## MgIr3Si7 (R-3c), structure optimized with r2SCAN
r2SCAN + SOC + Boltzmann transport with a constant mean free path results
remark: the same calculation in r2SCAN missed its lab check
ordinary Hall coefficient for B ∥ a and ω_cτ ≪ 1 at 295 K (R_H < 0 for electrons): 6.18 ×10⁻¹⁰ m³/C
ordinary part of the weak-field Hall coefficient at 295 K for H//c (R_H < 0 if electron-like): 9.49 ×10⁻¹⁰ m³/C
low-field ordinary Hall constant at 295 K, averaged over field directions (positive if hole-like): 7.28 ×10⁻¹⁰ m³/C

## bare, unpassivated (110) RuAl, C atom (in C10H9Co2O4; bonded to O and Co, and to 2 Ru and Al of the surface) of reacted dicobalt hexacarbonyl tert-butylacetylene (split into C10H9Co2O4 (on Al and Ru), 2 × CO (on Ru) and H (on Ru)), areal coverage of 1.00 per square nanometer
RPBE ΔSCF on r2SCAN+rVV10 geometries results
remark: its lab check passed, but had no case like this; other products may be lower
C 1s BE (vs. E_F, one-point calibration to experiment): 285.39 eV

## wet-etch step in which aqueous HF2⁻ breaks the Si-N bond of the SiCN cluster model Si(OH)3-N(CH3)2, with 3 extra explicit water molecules and 1 M etchant, via an associative route
PBE0-D3(BJ)/SMD//B3LYP-D4 results
remark: this method missed its lab check; ωB97M-V's Si-N barriers are far below those from measured etch rates
Gibbs energy of activation at 25 °C taken as the largest increase from the reactants or any preceding minimum: 34.4 kJ mol⁻¹
lg(k/s⁻¹) per bond from Eyring theory at 25 °C and c(etchant) = 1 mol/L: 6.8

## pre-reaction complex of the gas-phase addition MoOCl4 + NH3 → Mo(NH2)(OH)Cl4, singlet state
PBE0-D3(BJ)//ωB97X-D3(BJ) results
remark: not checked against measurements
H_rel (298 K, separated reactants as zero): -58.6 kJ mol⁻¹

## polar orthorhombic (Pca21) Hf0.5Zr0.5O2 with Bi on 12.5% of the cation sites and compensating vacancies on 3.12% of the O sites, stress-free, one quasi-random Hf14Zr14Bi4O62 cell
r²SCAN results
remark: not checked against measurements
B_VRH: 168 GPa
VRH shear modulus: 80 GPa

## Sn adatom on free-standing 1H-WS2 monolayer with a W monovacancy
r2SCAN+rVV10 results
remark: not checked against measurements; a trap on the path costs more to leave; leaving the opening costs more
cross-layer diffusion barrier starting at the landing site: 1.09 eV

## amorphous In-Ga-Zn oxide (In:Ga:Zn = 3:1:2), 14 non-hydroxyl O atoms (those within 4 Å of the defect) at an O vacancy holding two H (charge +2; as one H on metal and a hydroxyl; the missing O was bonded to 2 In and 1 Ga; nearest metals Ga at 1.8 Å, In at 2.2 Å, In at 2.4 Å, Ga at 3.4 Å and Zn at 3.5 Å)
r²SCAN results
remark: not checked against measurements; a learned potential made the glass; without the cell's charged background, about 0.2 eV higher per unit of positive charge
mean O 1s binding energy shift in the initial-state approximation, relative to the same atoms without the defect: 0.19 eV

## aqueous cleavage of the Ga-O bond of Ga(OH)2(H2O)-OSn(OH)3 (a cluster model of an oxide of In, Ga, Zn or Sn, such as IGZO or ITO) by acid hydrolysis with H3O⁺, hydrolytic pathway, 1 M etchant, 3 added explicit waters
ωB97M-V/C-PCM//B3LYP-D4 results
remark: this method missed its lab check; includes the metal's uptake of water; the metal may hold too few waters; forms with a further bridge, which can be much lower, were left out
ΔG_RC relative to isolated reactants (T = 25 °C): -77.8 kJ mol⁻¹
free energy barrier to Ga–O bond breaking measured from the isolated reactants at 25 °C: -13.7 kJ mol⁻¹
ΔG(separated reactants → product complex) at 25 °C: -30.3 kJ mol⁻¹